Within r2SCAN, Ti<sub>6</sub>Al<sub>7</sub> (P4/m, tetragonal) is found to have a density of 3.80 g/cm³, an energy above competing phases of 7 meV/atom, a cohesive energy of 4.54 eV/atom and a states at Fermi level of 0.65 per eV per atom.

Within HSE06, La<sub>17</sub>TmSc<sub>6</sub>O<sub>36</sub> (P1, triclinic) is found to have a density of 5.76 g/cm³ and an energy above competing phases of 37 meV/atom.

Within r2SCAN, InSn<sub>2</sub>Br<sub>5</sub> (I4/mcm, tetragonal) is found to have a density of 4.85 g/cm³, an energy above competing phases of 9 meV/atom and a cohesive energy of 2.76 eV/atom.

Cr<sub>9</sub>CoB<sub>6</sub> (I4/m, tetragonal) was studied in r2SCAN, where its density equals 6.72 g/cm³, its energy above competing phases equals 44 meV/atom, its cohesive energy equals 4.85 eV/atom and its states at Fermi level equals 0.54 per eV per atom.